Simulation summary

We ran r2SCAN+U on Cl2 Co1 O6 Se2 Sr2 [P21/c, monoclinic] and found that its formation energy relative to the convex hull is 0.0 meV/atom and its ρ_calc is 4.35 g cm⁻³.
When O19 Ta7 Y1 [P-6c2, hexagonal] is calculated with r2SCAN, the ⟨V_Bader⟩(Y) is 13.4 Å³, the ⟨V_Bader⟩(Ta) is 8.9 Å³ and the ⟨V_Bader⟩(O) is 13.2 Å³.
When InW3O9 [P6mm] is calculated with r2SCAN+U, the ⟨V_Bader⟩(In) is 29.4 Å³, the ⟨V_Bader⟩(W) is 8.8 Å³ and the ⟨V_Bader⟩(O) is 13.9 Å³.
We ran r2SCAN+rVV10 shifted to the HSE06 gap on Al1 Sc3 Te6 [Cmc21, orthorhombic] and found that its calculated blueshift of the absorption onset from the bandgap is 0.25 eV, its absorption threshold for vertical transitions at α = 10 μm⁻¹ is 2.20 eV, its α_dir(589 nm) is 8.1 per μm and its η_max of an ideal 0.5 μm thick solar cell (direct transitions only) is 26.0 %.
When Ba3TiO5 [I4/mcm] is calculated with r2SCAN, the C11 is 115 GPa, the C12 is 40.8 GPa, the C13 is 60.9 GPa, the C33 is 130 GPa, the C44 is 48.1 GPa and the C66 is 32.6 GPa.
When FrLu3F10 [P3m1] is calculated with r2SCAN, the in-plane electron effective mass m*_ab is 0.51 mₑ and the electron effective mass m_e* along the c direction is 0.50 mₑ.
We ran r2SCAN on Bi1 Ir1 Sr4 [C2/c, monoclinic] and found that its saturation magnetisation μ_0M_s is 0.012 T.
When Ca2 In1 Y1 [P4mm, tetragonal] is calculated with r2SCAN, the G is 17.6 GPa, the Young's modulus is 43.9 GPa, the Poisson ratio is 0.25, the ρ_calc is 3.47 g cm⁻³, the K is 29.1 GPa and the universal anisotropy is 2.2.